| crystal | space group | case | functional | remark | result |
|---|---|---|---|---|---|
| Si–N bond-breaking reaction between HF and Si(OH)3-N(SiH3)2 (silicon nitride in the cluster approximation) under aqueous conditions | - | with 3 extra explicit water molecules and 1 M etchant, via an associative route | ωB97M-V/SMD//B3LYP-D4 | this method missed its lab check | electronic energy of the product complex relative to the separated reactants -81.1 kJ/mol |
| amorphous In-Ga-Zn oxide (In:Ga:Zn = 4:1:1) | - | Ga atom (neighbours O at 1.89, 1.93, 1.94 and 2.05 Å; H at 1.63 Å; nearest metal Zn at 3.18 Å; 1.63 Å from the defect) at an O vacancy holding one H (charge -1; as H on metal; the missing O was bonded to 2 In and 2 Ga; nearest metals Ga at 1.8 Å, Ga at 2.2 Å, In at 2.3 Å, In at 2.3 Å and Ga at 3.4 Å) | LAK ΔSCF on r2SCAN geometries | not checked against measurements; a learned potential made the glass; the structure isn't a minimum in HSE06; it may ionize in a larger cell; metals trap two of the electrons, and in HSE06 such forms are almost never as stable as charge +1; without the cell's charged background, about 0.2 eV higher per unit of positive charge | core-level Ga 2p binding-energy shift (relative to its element's mean in the defect-free film) -0.05 eV |
| clean (0001) surface of ruthenium | - | H2 adsorbed on a full inhibitor layer of acetic acid (bound by AcOH → C2H3O2* + ½ H2; 7.6 per nm²), 1.57 nm² supercell, gas pressure 10 Pa | transition-state theory on r2SCAN+rVV10 | this method missed its lab check on layers' densities and losses; includes a rearrangement of the surface | log10 of the equilibrium fractional coverage by the intact molecule, ignoring reactions (250 °C) -9.6 |
| amorphous In-Ga-Zn oxide (In:Ga:Zn = 5:1:6) | - | Zn atom (bonded to 5 O; 3.89 Å from the defect) at an O vacancy holding two H (charge +2; as one H on metal and a hydroxyl; the missing O was bonded to 2 In and 1 Ga; nearest metals Ga at 1.7 Å, In at 2.1 Å, Zn at 3.2 Å, In at 3.3 Å and Zn at 3.4 Å) | LAK on r2SCAN geometries | such values missed their lab check; a learned potential made the glass | quadrupole coupling C_Q of ⁶⁷Zn 15.9 MHz |
| Ta | P4_2/mnm | substitutional Ru, most stable of the symmetry-inequivalent sites | PBEsol on r2SCAN geometries | not checked against measurements | solution energy (against bulk Ru) -0.95 eV |
| Mg2BaLi2Ge2 | R-3m | geometry optimized at the r²SCAN level | r2SCAN+SOC | its Fermi surface is small, so slight doping could change this greatly | product ρλ of resistivity and mean free path (constant mean free path, along a) 297 ×10⁻¹⁶ Ω m²; product ρλ of resistivity and mean free path (constant mean free path, along c) 302 ×10⁻¹⁶ Ω m²; product ρλ of resistivity and mean free path (constant mean free path, from the conductivity's mean over directions) 298 ×10⁻¹⁶ Ω m² |
| dehydrated amorphous SiO2 with strained, exposed Si sites and 1.4 free OH/nm² | - | C atom (bonded to 3 H and Si; C-Si 1.86 Å; one of 2 alike) of intact adsorbed SiMe3(OEt), adsorption density 0.69 nm⁻² | r2SCAN ΔSCF on r2SCAN+rVV10 geometries | not checked against measurements; one small patch, and a learned potential made the glass; the surface is metastable, as it has a lower form | core-level C 1s binding-energy shift (relative to C bonded to 3 H and Si in gaseous SiMe3(OEt)) 0.81 eV; initial-state part of the C 1s shift (relative to C bonded to 3 H and Si in gaseous SiMe3(OEt)) 1.41 eV; final-state (screening) part of the C 1s shift (relative to C bonded to 3 H and Si in gaseous SiMe3(OEt)) -0.60 eV |
| pristine copper (111) substrate | - | C atom (bonded to H, C and N; one of 2 alike) of intact adsorbed 1,3-dimethylimidazol-2-ylidene, adsorption density 1.14 nm⁻² | PBEsol ΔSCF on r2SCAN+rVV10 geometries | not checked against measurements; the hole is probably overscreened in this small cell; a charge-transfer final state, so the main line may lie higher | core-level C 1s binding-energy shift (relative to C bonded to H, C and N in gaseous IMe, after adding the adsorbate-free surface's work function) 0.10 eV |